DFT results

AsILi6O5 (F-43m) by r²SCAN => energy of formation -2.0 eV/atom
Cu2ScInS3Te (P1) by PET-OMat-S (machine-learned potential) => energy of formation -0.7 eV/atom
Co8N (Fm-3m), sheared by +3% between the [001] and [110] axes by HSE06 (remark: doubtful: the cells may be in different spin or electronic states, so their differences needn't come from the stated change) => density of states within about 0.2 eV of the Fermi level 0.184 states/eV per atom, spin polarisation near the Fermi level -1.07 %, largest spin moment on one atom 2.130 μB, energy relative to the unstrained cell -59.72 meV/atom, shear stress 3.010 GPa
Ir3Ni5Ta4 (C2/m) by HSE06 => calculated band gap 0.0 eV